Calculated properties

Task: estimate the r2SCAN meta-GGA result for Ta8SeS (C2/m).
Answer: shear modulus 56 GPa and Young's modulus 149 GPa

Task: estimate the r2SCAN+rVV10 result for AgCuInGaS4 (I-4).
Answer: shear modulus 23 GPa and Young's modulus 63 GPa

Q: What does r2SCAN meta-GGA give for Co2FeAl (Fm-3m)?
A: The shear modulus is 121 GPa and the Young's modulus is 303 GPa.

Task: estimate the r2SCAN meta-GGA result for NbReSi (P-62m).
Answer: shear modulus 134 GPa and Young's modulus 343 GPa

Task: estimate the r2SCAN meta-GGA result for Ta5Ni6Sn6 (Cm).
Answer: shear modulus 79 GPa and Young's modulus 201 GPa

Task: estimate the r2SCAN meta-GGA result for Cu2HgSiSe4 (I-42m).
Answer: shear modulus 26 GPa and Young's modulus 68 GPa

Q: What does r2SCAN meta-GGA give for MnCo6Al5 (Cmmm)?
A: The shear modulus is 114 GPa and the Young's modulus is 283 GPa.

Q: What does r2SCAN meta-GGA give for CdZn2F6 (P42/mnm)?
A: The shear modulus is 29 GPa and the Young's modulus is 79 GPa.

Task: estimate the r2SCAN+rVV10 result for Tl3AsS3 (R3m).
Answer: shear modulus 10 GPa and Young's modulus 26 GPa

Q: What does r2SCAN+rVV10 give for BiTa3Nb15Sb10Te31 (P3m1)?
A: The shear modulus is 71 GPa and the Young's modulus is 172 GPa.

Task: estimate the r2SCAN+rVV10 result for Mg2Sc2SbN5 (P-1).
Answer: shear modulus 147 GPa and Young's modulus 350 GPa

Q: What does r2SCAN+rVV10 give for Li4Sn (R-3m)?
A: The shear modulus is 16 GPa and the Young's modulus is 40 GPa.

Task: estimate the r2SCAN meta-GGA result for BaSrPd3P3 (Immm).
Answer: shear modulus 45 GPa and Young's modulus 117 GPa

Q: What does r2SCAN meta-GGA give for AlV2O4 (R3m)?
A: The shear modulus is 88 GPa and the Young's modulus is 231 GPa.

Task: estimate the r2SCAN meta-GGA result for SmRu2Si2 (I4/mmm).
Answer: shear modulus 88 GPa and Young's modulus 221 GPa

Q: What does r2SCAN meta-GGA give for TlZn8Co15S32 (R-3m)?
A: The shear modulus is 59 GPa and the Young's modulus is 150 GPa.

Q: What does DFT (PBEsol) give for CsMgMnSbO6 (P-1)?
A: The shear modulus is 36 GPa and the Young's modulus is 93 GPa.

Task: estimate the r2SCAN meta-GGA result for magnesium bromide (P-31m).
Answer: shear modulus 20 GPa and Young's modulus 50 GPa

Q: What does DFT-LDA give for Sb7Te (P3m1)?
A: The shear modulus is 18 GPa and the Young's modulus is 45 GPa.

Q: What does r2SCAN+rVV10 give for LiHg10MoSe4S8 (P1)?
A: The shear modulus is 10 GPa and the Young's modulus is 29 GPa.

Task: estimate the r2SCAN meta-GGA result for ZrCuGe2 (P4/nmm).
Answer: shear modulus 79 GPa and Young's modulus 196 GPa

Task: estimate the r2SCAN meta-GGA result for Al3Si33BC36 (Cm).
Answer: shear modulus 190 GPa and Young's modulus 443 GPa

Task: estimate the r2SCAN meta-GGA result for Zr2Fe3Ni (Pmma).
Answer: shear modulus 75 GPa and Young's modulus 191 GPa

Q: What does r2SCAN meta-GGA give for BaSc2IrGe (P4/nmm)?
A: The shear modulus is 18 GPa and the Young's modulus is 43 GPa.

Task: estimate the r2SCAN meta-GGA result for Ag2BiCu4O8 (P2/m).
Answer: shear modulus 22 GPa and Young's modulus 60 GPa

Q: What does r2SCAN meta-GGA give for Na2LiY2B3N6 (Pn-3m)?
A: The shear modulus is 54 GPa and the Young's modulus is 138 GPa.

Task: estimate the r2SCAN meta-GGA result for CsLuHf2O6 (P-31m).
Answer: shear modulus 25 GPa and Young's modulus 66 GPa

Task: estimate the r2SCAN meta-GGA result for AlBF6 (Fm-3m).
Answer: shear modulus 79 GPa and Young's modulus 204 GPa

Q: What does r2SCAN meta-GGA give for Pt11Ge6 (P-4m2)?
A: The shear modulus is 46 GPa and the Young's modulus is 127 GPa.

Q: What does r2SCAN meta-GGA give for Sr4Ta2O9 (P21/c)?
A: The shear modulus is 62 GPa and the Young's modulus is 159 GPa.

Q: What does r2SCAN meta-GGA give for Ti6TaC7 (R-3)?
A: The shear modulus is 209 GPa and the Young's modulus is 499 GPa.

Task: estimate the r2SCAN meta-GGA result for Zn2Al2S5 (P2_1).
Answer: shear modulus 30 GPa and Young's modulus 74 GPa